DFT results

At the LC-ωPBE-D3(BJ)/SMD//B3LYP-D4 level, the reaction of the OH⁻ anion with In(OH)₂(H₂O)–PH₂ (model compound for InP) that cleaves the In–P linkage in water (1 further explicit water, etchant at 1 mol/L, an alternative to the lowest path found, hydrolysis) (remark: this method missed its lab check; the vibrations don't confirm a saddle; the metal has fewer neighbors than in many solids, so may react far more easily than its film; the metal may hold too few waters; with so few waters the barrier may be far off; ωB97M-V's barriers on metals are below measured ones) shows a Gibbs free energy barrier at 25 °C (largest rise from the reactants or any preceding minimum) of 107.6 kJ mol⁻¹. At the BEEF-vdW on rev-vdW-DF2 geometries level, an ordered monolayer of the thiol C12H26S (R-SH → RS* + H*, R = dodecyl, H* on a surface anion) on bare RuO2(110) (5.1 molecules per nm², 2 per cell) (remark: this kind of calculation missed its lab check; r2SCAN+rVV10's magnetism here may be an artefact; such changes were mostly too negative; a packing that reacted further is lower, so the layer may not last; without spin, though the layer may be magnetic) shows a work function difference (coated minus uncoated) of -2.07 eV. According to ωB97M-V//ωB97X-D3(BJ), gaseous MnCp(CO)2(N2) (name: dicarbonyl(cyclopentadienyl)(dinitrogen)manganese) has a ΔE_relax (cation, neutral geometry → cation geometry) of -0.36 eV. At the HSE06 on r2SCAN geometries level, an O atom (bonded to 3 Ga; 3.24 Å from the defect) at an O vacancy with one H 2.8 Å away (charge -1; as H on metal; the missing O was bonded to 2 Ga and 1 Zn; the metals nearest to the vacant site are Ga at 1.5 Å, Zn at 1.9 Å, Ga at 2.1 Å, Zn at 3.3 Å and Ga at 3.4 Å) in amorphous ternary oxide containing gallium and zinc in a mole ratio of 1 to 1 (remark: such values missed their lab check; a learned potential made the glass; metals trap two of the electrons) shows a ¹⁷O quadrupolar coupling constant C_Q of 5.97 MHz.